crystal  system  functional  remark  log10 of the net rate per site in s⁻¹, ignoring competing reactions (150 °C)  log10 of the net rate per site in s⁻¹, ignoring competing reactions (250 °C)  log10 of the net rate per site in s⁻¹, ignoring competing reactions (350 °C)  log10 of the net rate per site in s⁻¹, ignoring competing reactions (450 °C)
bare Mo(110)  reaction Si(nPr)(OMe)3 → Si(nPr)(OMe)2* + OMe* (Si(nPr)(OMe)3 = trimethoxy(propyl)silane), 1.12 nm² cell, gas at 10 Pa  transition-state theory on rev-vdW-DF2//r2SCAN+rVV10  this method missed its lab check on sticking probabilities; a lower path may exist; the adsorbed molecule has a nearly broken bond  4.3  4.3  4.2  2.5